An O atom (bonded to 1 In and 2 Ga; 1.57 Å from the defect) at interstitial H (charge +1; as a hydroxyl; nearest metals Ga at 2.3 Å, Ga at 2.4 Å, Ga at 2.7 Å, Ga at 2.8 Å and In at 2.9 Å) in amorphous In-Ga oxide (In:Ga = 1:1) was studied in HSE06 on r2SCAN geometries (remark: such values missed their lab check; a learned potential made the glass), where its ¹⁷O quadrupole coupling constant (C_Q) equals 3.51 MHz.
Within HISS, a Si dangling bond (Si₂Ge back-bonds) near the interface of SiO2 with Si0.75Ge0.25(110) strained to the Si lattice (0.8 Å into the Si0.75Ge0.25 from interface 2, total charge +1, reaction: Si-H + H on an anion → bare Si + H2) (remark: one path at one site in one model; the H2 is bound to the site; the same calculation in HSE06 missed its lab check) is found to have an E_TS relative to isolated DB⁰ + H2(g) + h⁺ at the Si0.75Ge0.25 VBM of 0.23 eV and an energy of the final state with respect to the bare neutral dangling bond, a free H2 molecule and a hole at the Si0.75Ge0.25 valence band maximum of -0.04 eV.
Within rev-vdW-DF2, an adlayer of N(CH3)2 on Al/Ru-terminated RuAl(110) (1.01 nm² cell) (remark: not checked against measurements; at best metastable in rev-vdW-DF2; a forced packing, past saturation) is found to have a mean energy of formation per adspecies at a surface density of 7.9 nm⁻², relative to CH4(g), NH3(g) and H2(g) of 3.52 eV.
Within DFT-HSE06, the point defect Sr_B in c-BN (remark: not converged with the cell's size; not checked against measurements) is found to have a full width at half maximum of the emission band at room temperature for electron capture at charge 0 of 0.64 eV.
Within rev-vdW-DF2//r2SCAN+rVV10, the removal of one surface atom as ZrBr4(g) on rearranged form of bare monoclinic ZrO2(001), after replacing 2.8 O per nm² by 2 Br each (1.07 nm² cell) (remark: not checked against measurements; a rebuilt layer, which a real surface needn't reach; an upper bound) is found to have an energy of removal at the most favourable site found, using surface ligands where any are needed of 3.68 eV.
Within LC-ωPBE-D3(BJ)/SMD//B3LYP-D4, the aqueous Si(CH3)(NH2)2-NHSiH3 + H2PO4⁻ reaction (Si–N cleavage, SiCN cluster model) (3 extra explicit H2O, [etchant] = 1 M, associative pathway) (remark: this method missed its lab check) is found to have a ΔG(separated reactants → reactant complex) at 25 °C of 4.8 kJ mol⁻¹, a free energy of the Si–O bond-forming transition state TS1 relative to the isolated reactants at 25 °C of 23.2 kJ mol⁻¹, a Gibbs energy change from the separated reactants to the first intermediate (adduct) at 25 °C of -20.6 kJ mol⁻¹, a ΔG‡(TS2, H transfer) measured from the separated reactants at 25 °C of -3.7 kJ mol⁻¹, a second-intermediate free energy referenced to the free reactants (adduct, 25 °C) of -19.8 kJ mol⁻¹ and a free energy of the third transition state (Si-N bond breaking) with respect to the isolated reactants at 25 °C of 3.4 kJ mol⁻¹.
Within RPBE//r2SCAN+rVV10, a neutral Si atom on C's site in C(110):H diamond (1.07 nm² surface cell) (remark: r2SCAN+rVV10 missed its lab check) is found to have an E_seg (atomic layer 5 → 1, negative = favorable) of -1.98 eV, a ΔE_seg, 5th → 2nd atomic layer (< 0 if favourable) of -0.78 eV, a relative energy of the impurity in the third vs. the fifth atomic layer (negative if the third is more stable) of -0.19 eV and a ΔE_seg from layer 5 to layer 4 (negative values favour segregation) of -0.04 eV.
Within DFT-r2SCAN, the point defect Cd_In in ordered In0.5Al0.5P (P-4m2) is found to have an unpaired electron number in the q = 0 state of 1, an unpaired electron number in the q = -1 state of 0.0 and a local magnetic moment on the Cd atom in charge state 0, within its PAW sphere of 0.03 μB.
Within DFT-r2SCAN, an In atom (bonded to 6 O; 2.99 Å from the defect) at an O vacancy holding one H (charge -1; as H on metal; the missing O was bonded to 4 In; nearest metals In at 1.7 Å, In at 2.4 Å, In at 2.4 Å, In at 2.8 Å and Zn at 3.4 Å) in amorphous ternary oxide containing indium and zinc in a mole ratio of 5 to 1 (remark: such values missed their lab check, which had only other elements; a learned potential made the glass; metals trap two of the electrons, and in HSE06 such forms are almost never as stable as charge +1) is found to have a ¹¹⁵In NMR quadrupolar coupling parameter C_Q of 169 MHz and an EFG asymmetry parameter η of 0.66.
a Ga monomer on Ru(10-10) was studied in transition-state theory on r2SCAN+rVV10 with PBEsol's prefactor (remark: this method missed its lab check on barriers; the program warned about an electronic state; the slab's magnetism may be an artefact), where its rate constant k_hop(25 °C) per path, easiest direction equals 960000 s⁻¹, its rate constant k_hop(100 °C) per path, easiest direction equals 2.4e+07 s⁻¹, its rate constant k_hop(250 °C) per path, easiest direction equals 9.4e+08 s⁻¹ and its rate constant k_hop(400 °C) per path, easiest direction equals 7.2e+09 s⁻¹.
The reaction Si-O-H* + LaCp3 → Si-O-La(C5H5)2* + CpH (next cycle's ligand exchange; following O-H* + SiCl4 → O-SiCl3* + HCl and then O-SiCl3* + H2O → O-SiCl2(OH)* + HCl and then O-SiCl2(OH)* + H2O → O-SiCl(OH)2* + HCl and then O-SiCl(OH)2* + H2O → O-Si(OH)3* + HCl; the grafted Si is bonded to one O of the surface) on (101) surface of α-cristobalite SiO2 with 4.9 Q³ silanols per nm² (1.63 nm² supercell) was studied in r2SCAN+rVV10 (remark: this method missed its lab check on barriers), where its activation energy from the adsorbed state equals 0.65 eV, its relative energy of the TS (separated reactants = 0) equals -0.81 eV and its activation barrier for the reverse reaction, starting from the adsorbed products equals 0.36 eV.
P42/nmc tetragonal HfO2, Ba on 6.25% of cation sites, compensating O vacancies on 3.12% of O sites (coherent with the (111) plane of the polar phase at 0% biaxial strain, in its own most stable orientation, one SQS supercell (Hf30Ba2O62)) was studied in DFT-PBEsol (remark: not checked against measurements; the tetragonal cell is distorted, and is tetragonal only on average), where its mean optical dielectric constant equals 5.06.